DFT results

| Compound | Space group | Method | Mean electron mass [m_e] |
|---|---|---|---|
| scheelite-type rubidium periodate | - | r2SCAN meta-GGA | 0.79 |
| SrPbZn2F8 | I-4 | r2SCAN meta-GGA | 1.10 |
| Rb2LiNiF6 | I4/mmm | r2SCAN+U | 10.00 |
| FrAmCl6 | R-3m | r2SCAN+rVV10 | 2.70 |
| InAgSeS | Cc | r2SCAN+rVV10 | 0.11 |
| defect chalcopyrite zinc indium telluride | - | r2SCAN+rVV10 | 0.16 |
| Sb2SeSI2 | Pm | r2SCAN+rVV10 | 0.34 |
| CsAuO2 | Cmcm | r2SCAN meta-GGA | 2.10 |
| GeS | P63mc | r2SCAN+rVV10 | 0.39 |
| C6H6AgN3O4 | P21/c | r2SCAN+rVV10 | 2.80 |
| SrYGa3O7 | Cmm2 | r2SCAN meta-GGA | 0.40 |
| Nb2SiSe4 | P2_1/c | r2SCAN+rVV10 | 0.56 |
| RbP2IO8 | C2/m | r2SCAN meta-GGA | 1.10 |
| LaBiO3 (lanthanum bismuth oxide) | Pnma | r2SCAN meta-GGA | 1.30 |
| EuBe2B2O6 | Fddd | r2SCAN meta-GGA | 0.50 |
| K2MgMnF6 (potassium magnesium manganese fluoride) | P4/mmm | r2SCAN+U | 0.54 |
| U2O2Cl5 | Cmmm | r2SCAN+U | 3.10 |
| BaAg2GeSe3S | P1 | r2SCAN+rVV10 | 0.43 |
| SnB12H12 | C2/c | r2SCAN meta-GGA | 1.40 |
| LiTl2NpSe4 (lithium thallium neptunium selenide) | P2/m | r2SCAN+rVV10 | 1.30 |
| LiAgS (lithium silver sulfide) | Fddd | r2SCAN meta-GGA | 0.28 |
| Ag5AuF8 | I-4 | r2SCAN meta-GGA | 7.10 |
| Cs4Ca3PuCl12 (cesium calcium plutonium chloride) | Im-3m | r2SCAN+rVV10 | 2.10 |
| half-Heusler ZrFeTe | - | r2SCAN meta-GGA | 1.40 |
| K3NaNp2S6 (potassium sodium neptunium sulfide) | C2/m | r2SCAN+rVV10 | 13.00 |
| BHSe | C2/m | r2SCAN+rVV10 | 0.44 |
| NaCa2ReN4 (sodium calcium rhenium nitride) | Pmn2_1 | r2SCAN meta-GGA | 2.40 |
| Mn4GeS8 | F222 | r2SCAN meta-GGA | 0.88 |
| Ba2LiB5O10 | P2_1/m | r2SCAN meta-GGA | 0.84 |
| BSeF | R3m | r2SCAN+rVV10 | 0.38 |
| FrCmTe2 | P6_3/mmc | r2SCAN+rVV10 | 0.54 |
| BaNb8O14 | Pbam | r2SCAN meta-GGA | 1.30 |